surface dissociation step SiClF$_3$* + * → SiClF$_2$* + F* on Co/Si-terminated CoSi$_2$(110); rev-vdW-DF2 (remark: DFT didn't follow the whole path); breaking Si-F bond distance at the TS 1.76 Å; abs(ν$_{imag}$) at the TS, rigid slab 50 cm^-1; net atomic Bader charges summed over the adsorbate in the transition state -0.64 e; zero-point energy correction to the forward activation energy -0.05 eV